First-principles data

| compound | symmetry | measured | functional | result |
|---|---|---|---|---|
| hexagonal MgCuP | P63/mmc | - | HSE06 | C33 110.7 GPa; C44 16.06 GPa; νH 0.351 |
| rhombohedral Sc2Hf2Co3 | R-3m | - | PBEsol | C33 196.3 GPa; C44 75.93 GPa; νH 0.314; longitudinal sound velocity vl (polycrystalline) 4.777 km/s; vt (polycrystal) 2.488 km/s; θD^el 325.8 K |
| hexagonal AlSb | P63/mmc | AlSb (F-43m): longitudinal speed of sound = 4.91 km/s, transverse speed of sound = 2.84 km/s; AlSb (zincblende, F-43m): Poisson's ratio = 0.33, Debye temperature = 292 K (300 K) | PBEsol | C33 103.2 GPa; C44 22.26 GPa; νH 0.357; longitudinal sound velocity vl (polycrystalline) 4.224 km/s; vt (polycrystal) 1.992 km/s; θD^el 234.3 K |
| hexagonal Ca3CuIn3Si2 | P-62m | - | PBEsol | C33 114.2 GPa; C44 50.88 GPa; νH 0.213; longitudinal sound velocity vl (polycrystalline) 4.850 km/s; vt (polycrystal) 2.928 km/s; θD^el 345.1 K |
| hexagonal Nb2RuAl3 | P63/mmc | - | PBEsol | C33 280.2 GPa; C44 107.8 GPa; νH 0.274; longitudinal sound velocity vl (polycrystalline) 6.752 km/s; vt (polycrystal) 3.769 km/s; θD^el 503.8 K |
| Ru4IrNiAl4 | P4mm | - | PBEsol | C33 312.5 GPa; C44 150.4 GPa; νH 0.293; longitudinal sound velocity vl (polycrystalline) 6.238 km/s; vt (polycrystal) 3.372 km/s; θD^el 476.7 K |
| rhombohedral Cs4BeP2 | R-3m | - | PBEsol | C33 36.04 GPa; C44 5.28 GPa; νH 0.297; longitudinal sound velocity vl (polycrystalline) 2.623 km/s; vt (polycrystal) 1.409 km/s; θD^el 138.4 K |
| CuAu-ordered CuInS2 | P-4m2 | - | PBEsol | C33 97.31 GPa; C44 35.73 GPa; νH 0.345 |
| tetragonal Pd9GaSn2 | P4/mmm | - | PBEsol | C33 223.8 GPa; C44 79.26 GPa; νH 0.360 |
| hexagonal Hf6AgSb2 | P-62m | - | PBEsol | C33 165.2 GPa; C44 79.19 GPa; νH 0.296; longitudinal sound velocity vl (polycrystalline) 4.127 km/s; vt (polycrystal) 2.221 km/s; θD^el 267.9 K |
| tetragonal ZrTiSi2Te2 | P4mm | - | PBEsol | C33 72.09 GPa; C44 67.95 GPa; νH 0.198; longitudinal sound velocity vl (polycrystalline) 5.063 km/s; vt (polycrystal) 3.107 km/s; θD^el 378.9 K |
| tetragonal Ba2SrGaO | P4/mmm | - | PBEsol | C33 71.99 GPa; C44 23.37 GPa; νH 0.260; longitudinal sound velocity vl (polycrystalline) 3.644 km/s; vt (polycrystal) 2.076 km/s; θD^el 223.3 K |
| tetragonal Ti2NiZn5 | I4/mmm | - | r2SCAN | C33 152.2 GPa; C44 103.4 GPa; νH 0.326; longitudinal sound velocity vl (polycrystalline) 5.132 km/s; vt (polycrystal) 2.609 km/s; θD^el 362.5 K |
| hexagonal Pd2Sn3 | P63/mmc | - | PBEsol | C33 172.7 GPa; C44 39.56 GPa; νH 0.355; longitudinal sound velocity vl (polycrystalline) 4.052 km/s; vt (polycrystal) 1.920 km/s; θD^el 232.6 K |
| tetragonal Mg2Sc3Ag | P4/mmm | - | HSE06 | C33 76.18 GPa; C44 57.66 GPa; νH 0.235; longitudinal sound velocity vl (polycrystalline) 5.534 km/s; vt (polycrystal) 3.256 km/s; θD^el 382.4 K |
| trigonal SrCaCu2P2 | P-3m1 | - | PBEsol | C33 99.94 GPa; C44 45.96 GPa; νH 0.224; longitudinal sound velocity vl (polycrystalline) 5.649 km/s; vt (polycrystal) 3.371 km/s; θD^el 416.9 K |
| BaMgPt2In | I-4m2 | - | PBEsol | C33 133.7 GPa; C44 25.77 GPa; νH 0.364 |
| Ta3Ru3GeSi2 | P-62m | - | PBEsol | C33 348.6 GPa; C44 117.9 GPa; νH 0.312; longitudinal sound velocity vl (polycrystalline) 5.725 km/s; vt (polycrystal) 2.992 km/s; θD^el 406.9 K |
| AgTaN2 | I-42d | - | PBEsol | C33 185.3 GPa; C44 10.01 GPa; max. Γ phonon freq. (computed cell) 922.2 cm-1; νH 0.434; longitudinal sound velocity vl (polycrystalline) 4.140 km/s |
| InNO2 | P3121 | - | r2SCAN | C33 38.66 GPa; C44 7.54 GPa; νH 0.341; longitudinal sound velocity vl (polycrystalline) 2.729 km/s; vt (polycrystal) 1.341 km/s; θD^el 180.1 K |
| trigonal Ba2Sr7 | P-3m1 | - | PBEsol | C33 30.08 GPa; C44 5.94 GPa; νH 0.263; longitudinal sound velocity vl (polycrystalline) 2.577 km/s; vt (polycrystal) 1.461 km/s; θD^el 129.0 K |
| CdZn7S6Te2 | P3m1 | - | PBEsol | C33 124.8 GPa; C44 23.04 GPa; νH 0.314 |
| hexagonal Pd3Ni3Ge2Si | P-62m | - | PBEsol | C33 225.3 GPa; C44 98.92 GPa; νH 0.357; longitudinal sound velocity vl (polycrystalline) 5.382 km/s; vt (polycrystal) 2.536 km/s; θD^el 362.7 K |
| hexagonal RhIn2 | P-62m | - | PBEsol | C33 112.8 GPa; C44 56.38 GPa; νH 0.359; longitudinal sound velocity vl (polycrystalline) 4.067 km/s; vt (polycrystal) 1.907 km/s; θD^el 240.6 K |